DFT results

trigonal Nb2CN (No. 164), +1.5% biaxial strain in the (10-10) plane by DFT-PBEsol => average DOS within approximately ±0.4 eV of the Fermi level 0.404 states/eV per atom, strain energy 9.389 meV atom⁻¹, avg. in-plane stress (+ = tension) 9.357 GPa
tetragonal SnBa4H10 (No. 87) by PET-MAD-S 1.6 (machine-learned potential) => average volume per atom 18.8 Å³ per atom
tetragonal ZnSn3Cd2O6 (No. 99) by rVV10 => average volume per atom 16.7 Å³ per atom
monoclinic ordered Ta0.3Nb0.7 (No. 12), -0.5% biaxial strain in the (010) plane by DFT-PBEsol => average volume per atom 17.5 Å³ per atom
hexagonal Zn3Nb4 (No. 191) by SOGGA => E_form -0.14 eV per atom
C11H20N2O3 (P1) by SCAN0 => calculated VBM–CBM gap 7.41 eV
Mg2Mn2S3Se (Cm) by DFT-HSE06 => minimum distance from Mn to its nearest neighbors 2.436 angstrom, distance from Mn to its farthest first-shell neighbor 2.531 angstrom
monoclinic CuAgCo2 (No. 8) by DFT-HSE06 => calculated VBM–CBM gap 0.00 eV
Ca2PtAu (Amm2), +2.4% uniaxial strain along [100] by vdW-DF2 => average DOS within approximately ±0.2 eV of the Fermi level 0.390 states/eV per atom, mean Fermi velocity ⟨vF⟩ 6.394 10⁵ m/s, uniaxial stress (+ tensile, − compressive) 1.036 GPa
monoclinic ZnMgSSe (No. 6), -0.8% biaxial strain in the (001) plane by DFT (LDA) => average volume per atom 21.5 Å³ per atom
rhombohedral CoRuGe2Si2 (No. 166) by DFT-r2SCAN => average DOS within approximately ±0.2 eV of the Fermi level 0.303 states/eV per atom
rhombohedral ordered Mg0.8Hg0.2Te (No. 166), at 1 GPa by DFT (LDA) => average DOS within approximately ±0.2 eV of the Fermi level 0.217 states/eV per atom